DFT results

When PbHfCl6 (P-31c) is calculated with r²SCAN+rVV10, the enthalpy of formation is -1.89 eV per atom.
When Zn2CrO4 (Imma) is calculated with r²SCAN+U, the enthalpy of formation is -1.83 eV per atom.
When C12H23PSe (P-1) is calculated with r²SCAN+rVV10, the enthalpy of formation is -0.16 eV per atom.
When Rb2SrCdBr6 (P2_1/c) is calculated with r²SCAN+rVV10, the enthalpy of formation is -1.84 eV per atom.
When Bi2ZnRhO6 (R3) is calculated with DFT (r2SCAN), the enthalpy of formation is -1.20 eV per atom.
We ran r²SCAN+rVV10 on Ra2ZnSb2 (Ibam) and found that its enthalpy of formation is -0.97 eV per atom.
We ran DFT (r2SCAN) on YIn2F4 (I4/mmm) and found that its enthalpy of formation is -2.97 eV per atom.
When Zr2Ru5ZnB2 (P4/mbm) is calculated with DFT (r2SCAN), the enthalpy of formation is -0.57 eV per atom.
When LiAcPuTe3 (P2_1/m) is calculated with r²SCAN+rVV10, the enthalpy of formation is -1.53 eV per atom.
We ran DFT (r2SCAN) on Y8SiSe4S3 (R-3m) and found that its enthalpy of formation is -2.02 eV per atom.
We ran r²SCAN+rVV10 on Ga2GeTe (I-42d) and found that its enthalpy of formation is -0.23 eV per atom.
We ran DFT (r2SCAN) on Mg3Ag4Al (R-3m) and found that its enthalpy of formation is -0.18 eV per atom.
We ran DFT (r2SCAN) on LiCu3MnS4 (P-43m) and found that its enthalpy of formation is -0.64 eV per atom.
We ran DFT (r2SCAN) on YRuPtGe2 (I-4m2) and found that its enthalpy of formation is -0.82 eV per atom.
When CuMn2(AsO4)2 (P-1) is calculated with r²SCAN+U, the enthalpy of formation is -1.62 eV per atom.
When In2Sn (I4/mmm) is calculated with DFT (r2SCAN), the enthalpy of formation is 0.08 eV per atom.
When ScHf5N6 (C2/m) is calculated with DFT (r2SCAN), the enthalpy of formation is -1.97 eV per atom.
When CsPdCl3 (Ibam) is calculated with r²SCAN+rVV10, the enthalpy of formation is -1.39 eV per atom.
When Pd3Te2Se2 (C2/m) is calculated with DFT (r2SCAN), the enthalpy of formation is -0.28 eV per atom.
We ran r²SCAN+rVV10 on RbLiRhCl6 (C2) and found that its enthalpy of formation is -1.38 eV per atom.
We ran DFT (r2SCAN) on Sr2SnMoO6 (P21/c) and found that its enthalpy of formation is -2.50 eV per atom.
We ran r²SCAN+rVV10 on HgNpCl3 (P-1) and found that its enthalpy of formation is -1.86 eV per atom.
When LaMgCu2 (Pmmn) is calculated with DFT (r2SCAN), the enthalpy of formation is -0.13 eV per atom.
We ran DFT (r2SCAN) on MnPd5Au2 (Pbam) and found that its enthalpy of formation is -0.25 eV per atom.
When Li6TiI8 (R-3m) is calculated with r²SCAN+U+rVV10, the enthalpy of formation is -1.29 eV per atom.
When Na4Yb2GeP4 (Cc) is calculated with DFT (r2SCAN), the enthalpy of formation is -0.78 eV per atom.
We ran r²SCAN+U on BaFeF5 (C2/c) and found that its enthalpy of formation is -3.32 eV per atom.
We ran DFT (r2SCAN) on VCo2Pt8 (C2/m) and found that its enthalpy of formation is -0.25 eV per atom.
We ran r²SCAN+rVV10 on PbCe2Cl2 (P-3m1) and found that its enthalpy of formation is -1.78 eV per atom.
When TlFeF3 (Cmmm) is calculated with r²SCAN+U, the enthalpy of formation is -2.31 eV per atom.
When CaNi6Ga4 (P-6m2) is calculated with DFT (r2SCAN), the enthalpy of formation is -0.36 eV per atom.
When NaCm(SO4)2 (P-1) is calculated with DFT (r2SCAN), the enthalpy of formation is -2.19 eV per atom.